| crystal | space group | system | theory | remark | result |
|---|---|---|---|---|---|
| rhombohedral ScAlO3 | R3c, No. 161 | (11-20)-oriented surface, slab thickness = 10.1 Å | PW91 | - | calculated band-gap energy 3.92 eV |
| hexagonal KBa3 | P6_3/mmc, No. 194 | - | r2SCAN meta-GGA | - | heat of formation 0.11 eV per atom |
| rhombohedral CuInSTe | R3m, No. 160 | nickel at the copper position, 1 out of 7 | r2SCAN meta-GGA | - | ΔE_sub 0.19 eV |
| ZrGa2-type TiAl2 | - | neutral missing aluminum atom (site 3 of 3), in the titanium-rich limit, using a cell of 36 atoms | r2SCAN meta-GGA | - | formation enthalpy 1.92 eV |
| monoclinic Ga3AlN2P2 | Cm, No. 8 | (0 1 0)-oriented surface, slab thickness = 5.3 Å | PET-MAD-S 1.6+D3(BJ) (machine-learned potential) | - | surface energy σ 1.23 J/m2 |
| PtSe2 | - | 2D sheet | DFT (PBEsol) | - | electron affinity 4.35 eV |
| monoclinic CdBiO2Br | P2_1/m, No. 11 | (0 1 0)-oriented surface, slab thickness = 8.4 Å | r2SCAN+D4 | - | electron affinity 3.23 eV |
| orthorhombic Sr3P4 | Fdd2, No. 43 | (0 1 0)-oriented surface, slab thickness = 8.6 Å | r2SCAN meta-GGA | - | average nearest-neighbor distance ⟨dNN⟩ 2.580 Å; film thickness (nucleus to nucleus) 7.071 Å; separation of the closest pair of atoms 2.218 Å |
| cubic AgCuNiAl | F-43m, No. 216 | lead at the aluminum position, 1 out of 8 | PET-OMAD-S (machine-learned potential) | - | ΔE_sub 2.05 eV |
| monoclinic ZnSnO3 | C2/m, No. 12 | - | DFT (PBE) | doubtful | harmonic average of the effective mass of holes over crystal directions 3.040 m0 |
| ilmenite CoTiO3 | - | tin at the titanium position, 1 out of 8 | DFT (PBE) | - | M_tot per cell 24 Bohr magnetons; largest local spin magnetic moment μ_spin 2.458 Bohr magnetons |
| rhombohedral GeBi2Se2Te2 | R3m, No. 160 | - | LAK | - | electron band mass 0.17 m0 |
| Sc4AlN5 | C2/m | - | HSEsol | - | calculated lowest direct band-gap energy E_dir 2.346 eV |
| orthorhombic NbVN2 | Pmm2, No. 25 | - | DFT (PBE) | - | near-Fermi-level density of states (DOS, window half-width ≈ 0.4 eV) 0.183 states/eV per atom |
| orthorhombic LiC | Immm, No. 71 | (0 1 0)-oriented surface, slab thickness = 7.2 Å | DFT (PBEsol) | - | electron affinity 3.64 eV |
| Sn | Ia-3 | - | r2SCAN meta-GGA | doubtful | near-Fermi-level density of states (DOS, window half-width ≈ 0.2 eV) 0.263 states/eV per atom |